{"compound": "A-type lanthanum sesquioxide", "system": "silicon–oxygen complex (Si_La–Oᵢ), charge +2, spin 1/2, about Cs symmetry, nucleus: La with 7 O at 2.34 to 2.77 Å, 4.77 Å from the atom with the most spin", "method": "hybrid DFT (HSE06)", "remark": "the isotropic part lacks core polarization", "¹³⁹La isotropic hyperfine coupling constant [MHz]": 4.25, "lanthanum-139 axial hyperfine parameter b (with A∥ = a + 2b) [MHz]": 0.76}